Simulation summary

Compound  Symmetry  System  Functional  Remark  Result
titanium as an impurity at the Σ = 11 (332) symmetrical tilt boundary about [1-10] in b.c.c. molybdenum  -  substituting for Mo, 1.07 solute atoms per nm²  r2SCAN + Landauer transport  this method missed its lab check on pure metals' clean boundaries; the solute hardly binds there; the solute's site lies off the boundary plane; may not be converged  specific resistance added to the clean boundary's -0.023 fΩ m²; specific resistance 0.892 fΩ m²; mean electron reflection probability 51.8 %; Landauer conductance per area 0.5806 ×10¹⁵ S/m²
CH3C(CH2)N on Al-terminated Al3Ta(110)  -  -  optB88-vdW//rev-vdW-DF2  the same calculation in rev-vdW-DF2 missed its lab check  formation energy (against CH4(g), NH3(g) and H2(g)) 2.04 eV
process e⁻ + LaO(OH) → LaO + OH⁻ (dissociative attachment, gas phase)  -  -  B2GP-PLYP-D3(BJ)//ωB97X-D3(BJ)  not checked against measurements  thermochemical threshold energy at 0 K 2.94 eV
otherwise H-covered Si(001)-2×1, with one Sn atom just under the site  -  reaction SiH2Cl2(g) → SiH2Cl* + Cl* (dissociative adsorption) at the two atoms of one dimer (bare Si and bare Si), 2.36 nm² cell  RPBE//r2SCAN+rVV10  not checked against measurements  adsorption energy before reaction (negative if bound) 0.12 eV; reaction energy (from the separated reactants to the product) -1.60 eV
thermal ALD of Ru on Ru(0001) from RuCl4, then B2H6  -  doses: 10 Pa for 2 s then 100 Pa for 10 s, with 5 s purges  a mean-field microkinetic model on r2SCAN+rVV10//rev-vdW-DF2 (worse than guessing on published processes)  this model missed its lab check; the precursor may be bound too weakly, as this method favours another spin; self-limited growth, with solid RuB favoured  net Ru growth per cycle (100 °C) 0.25 atoms/nm²; net Ru growth per cycle (200 °C) 7.7 atoms/nm²
a vacancy of S beside a vacancy of S across the layer in free-standing monolayer 1T-SnS2  -  -  dielectric-dependent range-separated hybrid r2SCAN  a charge is only barely stable  highest stable charge 2 e; lowest stable charge -2 e
Si-H bond oxidation by Br2 in aqueous solution (Si cluster model SiH(SiH3)2-H)  -  3 further explicit waters, etchant at 1 mol/L, one-step oxidation  ωB97M-V/SMD//B3LYP-D4  this method missed its lab check; no saddle was found, so a constrained structure stands in for it  electronic energy of the transition state relative to the separated reactants (Si-O forms, H-Br forms, Si-H breaks, Br-Br breaks and H transfer) -9.0 kJ/mol
gas-phase dissociative ionization e⁻ + ZnEt(OiPr) → Zn(OiPr)⁺ + C2H5 + 2 e⁻  -  -  r2SCAN-D4//ωB97X-D3(BJ)  not checked against measurements  thermochemical threshold energy at 0 K 10.81 eV
orthorhombic Hf0.5Zr0.5O2 film between (001)-oriented tungsten electrodes, with 6.0 extra oxygen atoms per square nanometer  -  W atom (bonded to 1 O at 1.85 Å and 7 W at 2.66 to 3.20 Å; in the electrode's outer plane that the polarization points away from) in a stack  r2SCAN meta-GGA  one small model of the interface; the stack has a lower, rebuilt form  Bader charge of W (ground state) 0.71 e
second transition state in the aqueous cleavage of the Si-Si bond of SiH2(OH)-SiH(SiH3)2 (a cluster model of silicon) by HF2⁻  -  3 further explicit waters, etchant at 1 mol/L, associative path; at this point: Si-Si breaks  ωB97M-V/SMD//B3LYP-D4  -  Si-Si Wiberg bond order (bond to the leaving group) 0.25; intrinsic atomic orbital charge on the central Si 1.36 e; intrinsic atomic orbital charge on the leaving Si -0.40 e
sapphire (aluminum(III) oxide)  -  N-on-O substitution neighboring a missing Al atom, charge -1, spin 1/2, about C1 symmetry, nucleus: O with 4 Al at 1.87 to 1.97 Å, 2.78 Å from the atom with the most spin  HSE06 hybrid DFT  -  principal ¹⁷O hyperfine value (smallest in size) -4.70 MHz; principal ¹⁷O hyperfine value (middle in size) -4.72 MHz; principal ¹⁷O hyperfine value (largest in size) -14.0 MHz; core-polarization part of the isotropic ¹⁷O hyperfine coupling 2.17 MHz
an extra H atom in amorphous Cu50Zr50  -  in one cell, at the most stable site, with nearby atoms Zr 2.02, Zr 2.05, Zr 2.07, Zr 2.08 Å away  r2SCAN meta-GGA  a learned potential made the glass  Bader charge of H -0.87 e; rough partial volume of H 2.2 Å³; largest displacement of a host atom (one of Zr) 0.07 Å
ruthenium monosilicide (RuSi)  No. 221  -  RPBE on rescaled r2SCAN geometries  not checked against measurements  bulk ballistic conductance per area at 300 K (along [100]) 0.444 ×10¹⁵ S/m²
reaction Rh(chd)* + O* → Rh(cyclo[CH2CHCHCHCHCH])* + OH* on Rh(111)  -  chd: 1,3-cyclohexadiene  rev-vdW-DF2  this method puts whole depositions too far uphill  reaction energy (each species adsorbed separately) -0.16 eV
process e⁻ + HfCl(OH)2 → HfCl(OH) + OH⁻ (dissociative attachment, gas phase)  -  -  B2GP-PLYP-D3(BJ)//ωB97X-D3(BJ)  not checked against measurements; the spin-orbit correction may lower a closed shell slightly too much  thermochemical threshold energy at 0 K 3.83 eV
aqueous cleavage of the In-O bond of In(OH)2(H2O)-OZn(OH)(H2O)2 (a cluster model of an oxide of In, Ga, Zn or Sn, such as IGZO or ITO) by H3PO4  -  3 further explicit waters, etchant at 1 mol/L, a path on which the metal first binds the new group  PBE0-D3(BJ)/SMD//B3LYP-D4  this method missed its lab check; in ωB97M-V/SMD it lies below a neighboring minimum, so is no barrier from that side; includes the metal's uptake of water; the metal may hold too few waters; forms with a further bridge, which can be much lower, were left out  Gibbs energy of the second transition state relative to the separated reactants (H transfer, 25 °C) -61.6 kJ/mol
diamond-cubic germanium  -  vacancy neighboring interstitial F, at the measured lattice, charge -2, spin 1/2, about C1 symmetry, nucleus: Ge with 4 Ge at 2.46 to 2.49 Å, 4.26 Å from the atom with the most spin  PBEsol on HSE06 geometries  probably depends on the cell's size; sensitive to the k-mesh; the isotropic part lacks core polarization  isotropic ⁷³Ge hyperfine coupling a -9.29 MHz; axial ⁷³Ge hyperfine coupling b (A∥ = a + 2b) -1.65 MHz
gaseous CoH(CO)3  -  name: tricarbonylhydridocobalt  ωB97M-V without VV10//ωB97X-D3(BJ)  -  dipole moment 0.49 D
gas-phase dissociation InMe2(dmp)⁺ → InMe(dmp)⁺ + CH3  -  dmp: 3-dimethylaminopropyl  ωB97M-V//ωB97X-D3(BJ)  not checked against measurements  dissociation energy at 0 K 0.71 eV
the aqueous half-reaction [VOF3(H2O)2] + e⁻ ⇌ [VOF3(H2O)]⁻ + H2O  -  -  r2SCAN-D4/SMD//B3LYP-D4 with 12 explicit outer waters  the method's mean absolute error on like measurements is 0.30 V  standard reduction potential vs SHE 0.57 V
W on the Ni site at the (110) twin boundary in MnP-type NiSi  -  one solute atom per 0.68 nm²  RPBE  not checked against measurements; the fracture surfaces are metastable  Rice-Wang change in the work of separation per solute atom (negative if embrittling) (solute at its most stable site on either fracture surface) 0.16 eV
aqueous cleavage of the Si-O bond of Si(OH)-O at a corner of the cage Si4O6, whose other corners bear H (a cluster model of SiO2) by HF with H3O⁺  -  3 further explicit waters, etchant at 1 mol/L, its parts already together, associative path  PBE0-D3(BJ)/SMD//B3LYP-D4  this method missed its lab check  Gibbs energy barrier at 25 °C (largest rise from the reactants or any minimum reached first) 50.0 kJ/mol; log10 of the Eyring rate per bond in s⁻¹ (25 °C, 1 mol/L of preassociated etchant) 4.0
aluminium nitride (AlN)  No. 186  oxygen on the nitrogen site at the (10-10) inversion domain boundary (IDB*), charge +1  PBEsol on r2SCAN geometries  not checked against measurements  segregation energy (on the site nearest the fault plane, negative if bound) -0.130 eV
F2 adsorbed on β-Si3N4(0001) carrying 6.0 F atoms and 6.0 NH groups per square nanometre  -  coverage 0.67 per nm², reacted: split into F (on N) and F (on Si), 1 F-F bond opened  r2SCAN+rVV10  not checked against measurements; other products may be lower  reactive adsorption energy from the gas (negative if exothermic) -2.37 eV